Formula, Symmetry, System, Method, Theoretical band gap Eg [eV]
Pb3GeO8, R-3, constrained to the Sn3GeO8 lattice, DFT-HSE06, 1.36